Calculated properties

Cu₅Nb [Cmmm] by r2SCAN+rVV10 => electronic density of states near the Fermi level (within about 0.2 eV) 0.369 states/eV per atom
bcc Li by HISS => computed band gap 0.00 eV [expt.: band gap 0 eV (bcc, a metal, no gap)]
ZnHgCdMgS₄ [Pm] by PBEsol (remark: doubtful) => static k value 10.7
VCa₅O₆ [C2/m], +2% uniaxial strain along [010] by MACE-MPA-0 (machine-learned potential) (remark: not the ground state) => atomic volume 13.7 Å³ per atom
Cd3Be3S2Se4 [P3m1] by AM05 => atomic volume 21.4 Å³ per atom
Nb3Au2 [I4/mmm], +3% uniaxial strain along [100], other dimensions held by PET-OMat-S (machine-learned potential) => strain energy 10.66 meV/atom, uniaxial stress (tension positive) 6.134 GPa
AlAuZr₄N₂ [P-6m2] by MACE-MPA-0 (machine-learned potential) => frequency of the lowest Γ-point optical mode (negative values denote imaginary frequencies) 58.28 cm⁻¹
In₄NP₃ [R3m], +2% biaxial strain in the (0001) plane by r2SCAN (remark: doubtful: the average over energy may be far from the value at the Fermi level itself, and can even change the other way) => electronic density of states near the Fermi level (within about 0.2 eV) 0.041 states/eV per atom
Mo₄WNb [Cmm2] by r2SCAN => electronic density of states near the Fermi level (within about 0.2 eV) 0.472 states/eV per atom, ħω_p (directional average) 7.274 eV, orientationally averaged ρλ figure of merit 7.903 10⁻¹⁶ Ω m²
AlRbTe₂ [C2/c] by LDA => computed band gap 1.83 eV
Pt4S3Se5 [P3m1], +3% biaxial strain in the (0001) plane by rVV10 (remark: without LO-TO splitting) => maximum zone-center phonon frequency (no LO-TO splitting) 277 cm⁻¹
ZnCaAsN [P4/nmm], on the lattice of CaNiAsN by HSE06 => computed band gap 0.00 eV